Calculated properties

When NaCuO2 (space group Cmcm) is calculated with r²SCAN+rVV10, the shear modulus is 27.6 GPa and the Young's modulus is 71.8 GPa.
When URhC<sub>2</sub> (space group Pmmn) is calculated with r2SCAN, the density is 11.94 g/cm³, the energy above competing phases is 186 meV/atom, the cohesive energy is 6.71 eV/atom and the states at Fermi level is 0.52 per eV per atom.
When Ti<sub>3</sub>Mn<sub>3</sub>GeAs<sub>2</sub> (space group P-62m) is calculated with r2SCAN, the density is 6.50 g/cm³, the energy above competing phases is -1 meV/atom, the cohesive energy is 4.41 eV/atom and the states at Fermi level is 0.44 per eV per atom.
When ThTe (space group Fm-3m) is calculated with PBE, the energy of formation is -1.0 eV/atom.
When Tl<sub>2</sub>CaSnTe<sub>4</sub> (space group I-42m) is calculated with HSE06, the net moment is 0.0 μB/atom.
When La<sub>2</sub>CuInO<sub>6</sub> (space group P2<sub>1</sub>/c) is calculated with r2SCAN, the largest atomic moment is 1.00 μB, the magnetisation is 0.00 T and the lead of parallel spins over the best other order is -24 meV per magnetic atom.
We ran r2SCAN on double perovskite LiLa<sub>2</sub>MoO<sub>6</sub> and found that its computed least direct gap is 0.41 eV.
We ran r2SCAN on SnAs<sub>2</sub> (space group P-3m1) and found that its density is 6.60 g/cm³, its energy above competing phases is 169 meV/atom, its cohesive energy is 2.88 eV/atom and its states at Fermi level is 0.50 per eV per atom.
When Ni3Fe3O8 (space group R-3m) is calculated with HSE06, the band gap by HSE06 is 0.00 eV.
We ran r2SCAN on Cs<sub>2</sub>Li<sub>5</sub>Zn<sub>2</sub>Cl<sub>11</sub> (space group C2) and found that its density is 2.50 g/cm³, its energy above competing phases is 60 meV/atom and its cohesive energy is 3.20 eV/atom.
We ran r²SCAN+rVV10 on RbNi<sub>4</sub>O<sub>8</sub> (space group C2/m) and found that its volume is 14 Å³/atom.
We ran r2SCAN on RhSe (space group P6<sub>3</sub>/mmc) and found that its density is 8.91 g/cm³, its energy above competing phases is 132 meV/atom, its cohesive energy is 4.28 eV/atom and its states at Fermi level is 0.65 per eV per atom.